Formula	Space group	Case	Theory	Remark	Result
MgNbOsGa	F-43m	(110) surface, 6.6 Å film	DFT-HSE06	-	work function φ 4.12 eV
Ta5Te2	I4/mmm	sheet, 1 layer	r2SCAN+D3(BJ)-ATM	-	cleavage energy 0.46 J m⁻²
AuBi2Sb	R-3m	(11-20) surface, 10.7 Å film	DFT-PBEsol	-	surface formation energy 0.53 J m⁻²
YNbO4	P2/c	(010) surface, 16.2 Å film	DFT-PBEsol	-	surface formation energy 1.44 J m⁻²
orthorhombic Bi<sub>2</sub>Sr<sub>2</sub>O<sub>7</sub>	Imma	-	RS-DDH	-	calculated width of the largest electronic gap close to E<sub>F</sub> 2.257 eV; calculated E<sub>LUMO</sub> − E<sub>HOMO</sub> 2.257 eV
hexagonal Ru<sub>3</sub>Sc<sub>3</sub>BP<sub>2</sub>	P-62m	(10-10) slab, 16.9 Å thick film	r2SCAN+SOC	doubtful: it includes the strain energy of another functional's geometry	surface formation energy 2.18 J m⁻²
SnSi4Ge5	Imm2	-	HSE06@PBE	-	calculated width of the largest electronic gap close to E<sub>F</sub> 0.754 eV; calculated E<sub>LUMO</sub> − E<sub>HOMO</sub> 0.754 eV
orthorhombic Ga<sub>2</sub>In<sub>3</sub>N<sub>5</sub>	Imm2	O substituting for N (ON) (site 3 of 3), on 1 of 15 sublattice sites	SevenNet-l3i5 (machine-learned potential)	-	substitution energy E<sub>sub</sub> -2.41 eV
tetragonal Ni<sub>8</sub>Ge	I4/mmm	neutral interstitial H atom (H<sub>i</sub>), supercell of 27 atoms	DFT-r2SCAN	-	greatest distance moved by any host atom 0.037 angstrom
Zr4InC2Se	P-6m2	neutral In-on-Se antisite, 32-atom cell, from the pure elements	DFT-HSE06	doubtful: it includes the strain energy of another functional's geometry	defect formation enthalpy ΔH<sub>f</sub> 4.10 eV
hexagonal SnInSc<sub>4</sub>C<sub>2</sub>	P-6m2	-	DFT-PBEsol	without LO-TO splitting	maximum zone-center phonon frequency (no LO-TO splitting) 545 cm⁻¹
trigonal Al<sub>2</sub>VHf<sub>3</sub>C<sub>2</sub>	P3m1	-	DFT-PBEsol	-	volume 15.1 Å3/atom
Sc4AgZn5	P4/mmm	neutral Sc-on-Zn antisite (site 3 of 3), 40-atom cell, from the pure elements	DFT-r2SCAN	-	defect formation enthalpy ΔH<sub>f</sub> 1.88 eV
cubic RhMn<sub>4</sub>Ta	F-43m	Cr substituting for Mn (CrMn), on 1 of 16 sublattice sites	DFT-r2SCAN	-	substitution energy E<sub>sub</sub> -0.06 eV
hexagonal W<sub>3</sub>Ti<sub>2</sub>N<sub>5</sub>	P-6m2	C substituting for N (CN) (site 2 of 3), on 1 of 20 sublattice sites	DFT-HSE06	-	substitution energy E<sub>sub</sub> 0.75 eV
rhombohedral Ca<sub>4</sub>S<sub>3</sub>	R-3m	(10-11) slab, 3.4 Å thick film	DFT-r2SCAN	-	calculated bandgap 0.00 eV
Ta3MoN4	P2/m	-	DFT-r2SCAN	-	electronic density of states near the Fermi level (within about 0.4 eV) 0.338 states/eV per atom
rhombohedral NiSrSi<sub>2</sub>	R-3m	-	DFT-r2SCAN	-	unit cell dimension a 3.909 angstrom; unit-cell parameter c 17.17 angstrom; ρ 4.439 g/cc; mean nearest-neighbour distance 2.551 angstrom; minimum interatomic distance 2.346 angstrom
NiAl5	P4/mmm	(110) surface, 5.9 Å film	HLE17	doubtful	electronic density of states near the Fermi level (within about 0.2 eV) 0.443 states/eV per atom
monoclinic Ti<sub>2</sub>K<sub>2</sub>O<sub>5</sub>	C2/m	-	DFT-HSE06	-	minimum interatomic distance 1.700 angstrom
trigonal Al<sub>8</sub>YCa<sub>3</sub>	P3m1	neutral vacancy on the Ca sublattice (VCa) (next to 12 Al, 3 Ca and 1 Y), supercell of 36 atoms	DFT-r2SCAN	-	mean radial shift ⟨Δr⟩ of the defect's first neighbours (negative if inward) -0.027 angstrom; greatest distance moved by any host atom 0.232 angstrom
orthorhombic ReWSSe<sub>3</sub>	Pmn2<sub>1</sub>	-	DFT (LDA)	-	electronic density of states near the Fermi level (within about 0.4 eV) 0.458 states/eV per atom
L12 Mn3Sb	Pm-3m	-	r2SCAN+rVV10	-	volume 16.4 Å3/atom
tetragonal Sn<sub>4</sub>Al<sub>4</sub>Au<sub>8</sub>Sr<sub>3</sub>Ba	I4mm	-	DFT-r2SCAN	doubtful: the k-mesh, or the interpolation on it, may be too coarse	unit cell dimension a 6.521 angstrom; unit-cell parameter c 22.04 angstrom